MgIrSi in Pnma, orthorhombic / DFT (r2SCAN) / formation energy -0.76 eV/atom